Relaxed structures from a DFT study of Au on Ga's site at the Ga core of the Lomer edge dislocation in GaAs (F-43m)

They can include metastable forms and reference structures, such as a clean host or a free molecule. Learned potentials proposed many of the starting structures, and made any amorphous part.

The defect in the dipole's cell (As280AuGa279, charge +1, net moment 1 μB), relaxed in r2SCAN:
560
Lattice="19.9079 -20.1493 -2.0116 19.9108 20.1493 1.9971 0 0 16.0337" pbc="T T T"
Au 15.379 -0.694 -0.052
Ga 19.949 -18.004 -0.008
As 22.041 -16.565 -0.01
As 18.072 -16.513 -0.009
Ga 20.443 -12.252 -0.01
Ga 24.433 -12.283 -0.009
Ga 16.549 -12.144 -0.008
Ga 12.633 -11.98 -0.007
As 26.508 -10.876 -0.009
As 18.534 -10.756 -0.009
As 22.456 -10.814 -0.01
As 10.618 -10.672 -0.006
As 14.641 -10.68 -0.009
Ga 8.639 -6.673 -0.004
Ga 12.612 -6.671 -0.01
Ga 16.519 -6.565 -0.011
Ga 20.376 -6.482 -0.008
Ga 24.384 -6.47 -0.01
Ga 28.473 -6.376 -0.01
Ga 32.586 -6.377 -0.011
As 10.627 -5.36 -0.006
As 6.731 -5.224 -0.002
As 14.525 -5.221 -0.013
As 18.373 -5.038 -0.004
As 22.326 -5.033 -0.008
As 26.361 -4.975 -0.01
As 34.698 -4.975 -0.012
As 30.529 -4.853 -0.011
Ga 9.38 -1.271 -0.005
Ga 11.895 -1.268 -0.004
Ga 5.567 -0.817 -0.001
Ga 19.665 -0.786 -0.009
Ga 1.547 -0.742 -0.001
Ga 23.719 -0.709 -0.009
Ga 37.327 -0.699 -0.014
Ga 27.817 -0.623 -0.01
Ga 33.234 -0.621 -0.013
As 19.555 -19.405 1.996
Ga 18.292 -15.098 1.995
Ga 22.257 -15.142 1.995
As 20.328 -13.674 1.994
As 24.344 -13.736 1.995
As 16.476 -13.521 1.996
Ga 18.538 -9.363 1.995
Ga 22.461 -9.37 1.995
Ga 26.502 -9.388 1.996
Ga 30.526 -9.396 1.995
Ga 10.62 -9.329 1.997
Ga 14.635 -9.335 1.994
As 8.61 -8.015 1.999
As 12.633 -8.014 1.993
As 16.585 -7.935 1.994
As 20.478 -7.905 1.996
As 24.467 -7.928 1.995
As 28.513 -7.872 1.995
Ga 10.637 -4.037 2.004
Ga 6.844 -3.862 2
Ga 14.428 -3.836 1.97
Ga 18.153 -3.64 2.017
Ga 22.139 -3.604 1.996
Ga 26.227 -3.521 1.994
Ga 34.834 -3.52 1.992
Ga 30.531 -3.36 1.993
As 8.81 -2.52 2.014
As 12.458 -2.51 2.016
As 5.128 -2.207 2.002
As 16.161 -2.182 1.961
As 20.051 -2.168 2.002
As 24.062 -2.121 1.996
As 36.996 -2.118 1.99
As 28.226 -2.023 1.994
As 32.831 -2.023 1.992
Ga 8.176 1.926 2.013
Ga 12.923 1.985 2.046
Ga 4.053 2.101 2.005
Ga 17.108 2.069 2.009
Ga 21.181 2.131 1.997
Ga 25.125 2.202 1.996
Ga 35.923 2.205 1.989
Ga 28.79 2.681 1.994
Ga 32.257 2.68 1.991
As 10.559 3.168 2.027
As 6.234 3.474 2.002
As 14.948 3.462 2.006
As 19.067 3.541 1.982
As 23.058 3.627 1.995
As 26.766 3.93 1.993
As 34.28 3.931 1.99
As 30.523 4.278 1.992
Ga 8.595 7.734 2.005
Ga 12.628 7.726 2.003
Ga 16.705 7.862 2
Ga 20.695 7.89 1.998
Ga 24.594 8.004 1.996
Ga 28.512 8.171 1.993
As 10.615 9.251 2.002
As 14.629 9.266 2.001
As 18.685 9.331 1.999
As 22.606 9.388 1.997
As 26.503 9.469 1.995
Ga 24.644 13.583 1.997
Ga 16.768 13.68 2
Ga 20.776 13.672 1.998
As 18.828 15.122 1.998
As 22.79 15.113 1.997
Ga 19.95 -18.004 4.001
As 22.043 -16.566 3.999
As 18.073 -16.513 3.999
Ga 20.443 -12.252 3.999
Ga 24.433 -12.283 4
Ga 16.548 -12.144 4
Ga 12.633 -11.979 4.001
As 26.507 -10.874 4.002
As 18.533 -10.756 3.999
As 22.455 -10.814 3.999
As 10.618 -10.671 4.001
As 14.64 -10.68 3.999
Ga 8.635 -6.676 4.004
Ga 12.611 -6.669 3.992
Ga 16.506 -6.568 3.998
Ga 20.382 -6.488 4.004
Ga 24.383 -6.468 3.999
Ga 28.472 -6.375 3.998
Ga 32.586 -6.376 3.997
As 10.622 -5.365 4.007
As 6.731 -5.223 4.005
As 14.52 -5.211 3.986
As 18.371 -5.054 4.013
As 22.325 -5.031 4.002
As 26.36 -4.974 3.999
As 34.698 -4.975 3.997
As 30.529 -4.853 3.998
Ga 9.4 -1.228 4.013
Ga 11.835 -1.223 4.014
Ga 5.554 -0.818 4.01
Ga 15.676 -0.843 3.979
Ga 1.542 -0.742 4.008
Ga 19.691 -0.749 3.997
Ga 23.73 -0.702 4
Ga 37.324 -0.699 3.995
Ga 27.821 -0.622 3.998
Ga 33.234 -0.621 3.996
As 7.749 0.535 4.009
As 13.476 0.543 3.994
As 3.677 0.697 4.008
As 17.544 0.687 4.012
As 21.584 0.739 4.002
As 25.623 0.816 4
As 35.43 0.817 3.993
As 29.282 1.343 3.997
As 31.769 1.343 3.996
Ga 10.588 4.674 4.029
Ga 6.399 4.915 4.01
Ga 14.818 4.913 4.009
Ga 18.863 4.983 3.997
Ga 22.845 5.044 3.999
Ga 26.678 5.303 3.998
Ga 34.372 5.304 3.994
Ga 30.525 5.577 3.996
As 8.565 6.238 4.015
As 12.642 6.223 4.01
As 16.788 6.405 4.003
As 20.799 6.454 3.994
As 24.66 6.625 3.998
As 28.515 6.837 3.997
As 32.535 6.836 3.994
Ga 14.643 10.757 4.005
Ga 18.687 10.779 4.003
Ga 22.609 10.784 4.001
Ga 26.515 10.815 3.998
As 16.68 12.219 4.004
As 20.671 12.247 4.002
As 24.563 12.213 4
As 12.633 12.276 4.005
Ga 22.987 16.524 4.001
Ga 19.016 16.553 4.002
As 21.1 18.002 4.001
As 19.555 -19.405 6.005
Ga 18.292 -15.098 6.003
Ga 22.259 -15.142 6.003
As 20.329 -13.675 6.002
As 24.347 -13.738 6.002
As 16.476 -13.521 6.004
Ga 18.536 -9.364 6.003
Ga 22.462 -9.372 6.005
Ga 26.499 -9.385 6.003
Ga 30.526 -9.395 6.002
Ga 10.618 -9.327 6.003
Ga 14.63 -9.337 6.004
As 8.607 -8.016 6.009
As 12.633 -8.011 5.999
As 16.58 -7.936 6.003
As 20.478 -7.907 6.008
As 24.464 -7.926 6.004
As 28.513 -7.87 6.002
Ga 10.618 -4.03 6.009
Ga 6.843 -3.862 6.011
Ga 14.393 -3.863 5.996
Ga 18.166 -3.631 6.007
Ga 22.134 -3.598 6.003
Ga 26.225 -3.519 6.003
Ga 34.833 -3.52 6.001
Ga 30.53 -3.36 6.002
As 8.794 -2.513 6.008
As 12.443 -2.514 6.009
As 5.121 -2.212 6.012
As 16.116 -2.218 6.011
As 20.05 -2.149 6.005
As 24.061 -2.118 6.004
As 36.994 -2.118 5.999
As 28.226 -2.023 6.003
As 32.83 -2.023 6
Ga 8.186 1.918 6.014
Ga 13.042 1.91 6.008
Ga 4.055 2.1 6.013
Ga 17.167 2.098 6.013
Ga 21.19 2.14 6.006
Ga 25.13 2.204 6.005
Ga 35.923 2.205 5.998
Ga 28.793 2.681 6.001
Ga 32.259 2.681 6
As 10.609 3.118 6.011
As 6.24 3.469 6.011
As 14.983 3.468 6.012
As 19.092 3.576 6.009
As 23.067 3.632 6.006
As 26.77 3.932 6.003
As 34.282 3.932 5.999
As 30.526 4.278 6
Ga 8.593 7.735 6.018
Ga 12.63 7.727 6.012
Ga 16.707 7.862 6.009
Ga 20.694 7.886 6.002
Ga 24.595 8.003 6.002
Ga 28.512 8.171 6
As 10.615 9.251 6.012
As 14.631 9.266 6.009
As 18.687 9.331 6.007
As 22.604 9.385 6.002
As 26.503 9.469 6.002
Ga 24.644 13.582 6.005
Ga 16.768 13.68 6.008
Ga 20.775 13.671 6.006
As 18.827 15.121 6.006
As 22.789 15.111 6.005
Ga 19.95 -18.004 8.009
As 22.044 -16.566 8.007
As 18.073 -16.513 8.008
Ga 20.443 -12.253 8.006
Ga 24.435 -12.285 8.006
Ga 16.547 -12.145 8.008
Ga 12.631 -11.98 8.01
As 26.508 -10.876 8.004
As 18.533 -10.758 8.006
As 22.457 -10.818 8.006
As 10.62 -10.667 8.01
As 14.639 -10.682 8.007
Ga 8.632 -6.674 8.014
Ga 12.601 -6.675 8.006
Ga 16.503 -6.566 8.006
Ga 20.377 -6.481 8.008
Ga 24.381 -6.467 8.007
Ga 28.471 -6.375 8.006
Ga 32.585 -6.376 8.006
As 10.618 -5.362 8.013
As 6.727 -5.224 8.015
As 14.507 -5.224 8.005
As 18.362 -5.043 8.01
As 22.321 -5.027 8.009
As 26.359 -4.974 8.007
As 34.697 -4.975 8.005
As 30.528 -4.853 8.006
Ga 9.4 -1.236 8.014
Ga 11.836 -1.24 8.015
Ga 5.555 -0.819 8.016
Ga 15.673 -0.818 8.01
Ga 1.541 -0.742 8.016
Ga 19.692 -0.746 8.011
Ga 23.731 -0.7 8.009
Ga 37.324 -0.699 8.003
Ga 27.822 -0.622 8.007
Ga 33.234 -0.621 8.004
As 7.752 0.531 8.014
As 13.479 0.532 8.018
As 3.677 0.695 8.016
As 17.552 0.692 8.014
As 21.586 0.742 8.01
As 25.624 0.816 8.009
As 35.43 0.817 8.002
As 29.283 1.344 8.006
As 31.77 1.344 8.004
Ga 10.611 4.642 8.015
Ga 6.404 4.914 8.014
Ga 14.822 4.914 8.014
Ga 18.878 5.005 8.013
Ga 22.851 5.048 8.01
Ga 26.681 5.306 8.007
Ga 34.373 5.304 8.003
Ga 30.527 5.577 8.004
As 8.579 6.222 8.014
As 12.647 6.219 8.014
As 16.791 6.409 8.014
As 20.812 6.469 8.012
As 24.665 6.628 8.008
As 28.518 6.84 8.006
As 32.536 6.837 8.002
Ga 14.644 10.757 8.013
Ga 18.688 10.777 8.012
Ga 22.606 10.779 8.01
Ga 26.513 10.813 8.007
As 16.681 12.219 8.013
As 20.671 12.246 8.011
As 24.561 12.211 8.009
As 12.634 12.277 8.013
Ga 22.982 16.524 8.01
Ga 19.014 16.553 8.011
As 21.095 18.002 8.009
As 19.555 -19.405 10.013
Ga 18.291 -15.098 10.012
Ga 22.258 -15.142 10.011
As 20.328 -13.675 10.011
As 24.345 -13.737 10.011
As 16.476 -13.521 10.013
Ga 18.538 -9.366 10.01
Ga 22.463 -9.374 10.008
Ga 26.502 -9.389 10.009
Ga 30.526 -9.396 10.01
Ga 10.62 -9.327 10.017
Ga 14.632 -9.337 10.011
As 8.609 -8.015 10.019
As 12.634 -8.012 10.014
As 16.583 -7.939 10.008
As 20.48 -7.91 10.007
As 24.467 -7.928 10.01
As 28.514 -7.872 10.01
Ga 10.622 -4.029 10.017
Ga 6.846 -3.86 10.02
Ga 14.396 -3.865 10.011
Ga 18.168 -3.632 10.014
Ga 22.135 -3.598 10.014
Ga 26.225 -3.52 10.011
Ga 34.833 -3.52 10.009
Ga 30.53 -3.36 10.01
As 8.797 -2.514 10.018
As 12.447 -2.514 10.022
As 5.122 -2.212 10.019
As 16.118 -2.217 10.015
As 20.051 -2.15 10.015
As 24.062 -2.119 10.012
As 36.994 -2.118 10.007
As 28.227 -2.023 10.011
As 32.83 -2.023 10.009
Ga 8.186 1.918 10.016
Ga 13.043 1.911 10.025
Ga 4.055 2.1 10.019
Ga 17.168 2.1 10.011
Ga 21.191 2.141 10.014
Ga 25.131 2.204 10.013
Ga 35.924 2.205 10.006
Ga 28.793 2.681 10.01
Ga 32.259 2.681 10.008
As 10.611 3.117 10.019
As 6.241 3.47 10.017
As 14.985 3.468 10.019
As 19.094 3.577 10.018
As 23.068 3.633 10.015
As 26.771 3.933 10.011
As 34.282 3.932 10.007
As 30.526 4.278 10.009
Ga 8.595 7.734 10.012
Ga 12.631 7.727 10.016
Ga 16.707 7.863 10.018
Ga 20.695 7.887 10.022
Ga 24.595 8.003 10.014
Ga 28.513 8.174 10.01
As 10.616 9.25 10.017
As 14.631 9.267 10.018
As 18.688 9.331 10.019
As 22.606 9.387 10.018
As 26.503 9.47 10.013
Ga 24.643 13.583 10.013
Ga 16.767 13.68 10.017
Ga 20.774 13.671 10.015
As 18.826 15.121 10.015
As 22.787 15.111 10.014
Ga 19.95 -18.004 12.017
As 22.042 -16.565 12.016
As 18.072 -16.513 12.016
Ga 20.443 -12.252 12.015
Ga 24.433 -12.283 12.014
Ga 16.548 -12.144 12.016
Ga 12.633 -11.979 12.018
As 26.508 -10.877 12.014
As 18.534 -10.757 12.015
As 22.455 -10.814 12.015
As 10.618 -10.671 12.02
As 14.64 -10.679 12.017
Ga 8.638 -6.674 12.024
Ga 12.616 -6.67 12.021
Ga 16.51 -6.573 12.012
Ga 20.387 -6.492 12.011
Ga 24.386 -6.47 12.014
Ga 28.473 -6.376 12.015
Ga 32.586 -6.377 12.014
As 10.627 -5.365 12.019
As 6.735 -5.221 12.025
As 14.527 -5.217 12.022
As 18.377 -5.061 12.003
As 22.327 -5.033 12.014
As 26.362 -4.975 12.015
As 34.698 -4.975 12.014
As 30.529 -4.853 12.014
Ga 9.407 -1.223 12.011
Ga 11.839 -1.222 12.015
Ga 5.555 -0.817 12.021
Ga 15.68 -0.834 12.036
Ga 1.542 -0.742 12.024
Ga 19.695 -0.749 12.023
Ga 23.732 -0.702 12.017
Ga 37.325 -0.699 12.011
Ga 27.822 -0.622 12.015
Ga 33.234 -0.621 12.013
As 7.75 0.534 12.02
As 13.481 0.546 12.044
As 3.678 0.696 12.023
As 17.55 0.691 12.014
As 21.587 0.74 12.018
As 25.624 0.816 12.017
As 35.43 0.817 12.01
As 29.283 1.344 12.014
As 31.77 1.343 12.013
Ga 10.592 4.671 12.002
Ga 6.4 4.914 12.02
Ga 14.819 4.913 12.021
Ga 18.866 4.986 12.028
Ga 22.846 5.044 12.021
Ga 26.679 5.305 12.015
Ga 34.372 5.304 12.012
Ga 30.525 5.577 12.013
As 8.567 6.236 12.015
As 12.644 6.223 12.019
As 16.789 6.406 12.025
As 20.802 6.457 12.03
As 24.661 6.626 12.019
As 28.516 6.839 12.014
As 32.535 6.837 12.012
Ga 14.643 10.757 12.022
Ga 18.687 10.779 12.023
Ga 22.61 10.786 12.021
Ga 26.515 10.816 12.018
As 16.68 12.219 12.021
As 20.672 12.247 12.02
As 24.565 12.216 12.019
As 12.633 12.276 12.022
Ga 22.983 16.524 12.018
Ga 19.014 16.553 12.019
As 21.095 18.002 12.018
As 19.559 -19.405 14.021
Ga 18.292 -15.098 14.02
Ga 22.257 -15.142 14.02
As 20.327 -13.674 14.019
As 24.343 -13.735 14.019
As 16.476 -13.52 14.021
Ga 18.539 -9.364 14.019
Ga 22.461 -9.371 14.02
Ga 26.502 -9.389 14.019
Ga 30.526 -9.396 14.019
Ga 10.62 -9.329 14.024
Ga 14.635 -9.335 14.021
As 8.61 -8.016 14.027
As 12.633 -8.015 14.022
As 16.586 -7.936 14.02
As 20.479 -7.905 14.021
As 24.467 -7.928 14.019
As 28.514 -7.872 14.019
Ga 10.649 -4.034 14.02
Ga 6.851 -3.861 14.032
Ga 14.439 -3.839 14.031
Ga 18.173 -3.653 14.001
Ga 22.144 -3.606 14.02
Ga 26.229 -3.521 14.02
Ga 34.834 -3.52 14.018
Ga 30.531 -3.36 14.019
As 8.819 -2.52 14.009
As 12.472 -2.508 14.013
As 5.132 -2.207 14.028
As 16.186 -2.193 14.048
As 20.06 -2.168 14.016
As 24.065 -2.121 14.02
As 36.997 -2.118 14.016
As 28.228 -2.023 14.019
As 32.832 -2.023 14.017
Ga 8.18 1.926 14.017
Ga 12.938 1.978 14.001
Ga 4.054 2.101 14.026
Ga 17.116 2.076 14.013
Ga 21.182 2.132 14.024
Ga 25.126 2.202 14.021
Ga 35.923 2.205 14.014
Ga 28.791 2.681 14.017
Ga 32.257 2.68 14.017
As 10.567 3.164 14.006
As 6.236 3.472 14.026
As 14.954 3.465 14.026
As 19.073 3.546 14.043
As 23.06 3.628 14.026
As 26.767 3.931 14.019
As 34.28 3.931 14.016
As 30.524 4.278 14.017
Ga 8.595 7.733 14.024
Ga 12.628 7.725 14.025
Ga 16.705 7.862 14.028
Ga 20.696 7.891 14.026
Ga 24.595 8.005 14.022
Ga 28.512 8.172 14.019
As 10.615 9.25 14.026
As 14.629 9.266 14.026
As 18.686 9.331 14.027
As 22.606 9.389 14.024
As 26.503 9.47 14.021
Ga 24.647 13.586 14.024
Ga 16.768 13.68 14.025
Ga 20.776 13.673 14.024
As 18.827 15.122 14.024
As 22.791 15.112 14.023
As 7.779 0.541 16.031
As 17.488 0.643 16.024
As 3.687 0.698 16.032
As 13.312 0.698 16.049
As 21.554 0.73 16.026
As 25.611 0.814 16.025
As 35.431 0.817 16.019
As 29.279 1.344 16.022
As 31.766 1.342 16.021
Ga 10.592 4.667 16.031
Ga 6.398 4.916 16.031
Ga 14.815 4.908 16.033
Ga 18.868 4.994 16.03
Ga 22.846 5.047 16.027
Ga 26.678 5.304 16.024
Ga 34.372 5.304 16.02
Ga 30.525 5.577 16.021
As 8.567 6.234 16.031
As 12.642 6.221 16.031
As 16.785 6.404 16.032
As 20.803 6.461 16.029
As 24.661 6.626 16.025
As 28.516 6.837 16.022
As 32.535 6.836 16.02
Ga 14.642 10.757 16.03
Ga 18.687 10.78 16.03
Ga 22.609 10.784 16.027
Ga 26.515 10.816 16.026
As 16.68 12.219 16.029
As 20.672 12.247 16.028
As 24.563 12.214 16.026
As 12.633 12.276 16.03
Ga 22.989 16.525 16.027
Ga 19.017 16.553 16.028
As 21.101 18.003 16.026
